Simulation summary

PbCdBr4 (P2/m), neutral Pb vacancy, 24-atom cell, from the pure elements | MACE-MPA-0 (machine-learned potential) (remark: doubtful: it includes the strain energy of another functional's geometry) | E_f 3.14 eV
ScBiO3 (R3c) | r2SCAN meta-GGA | calculated maximum gap around the Fermi energy 3.551 eV | calculated energy separation between the highest filled and lowest empty states 3.551 eV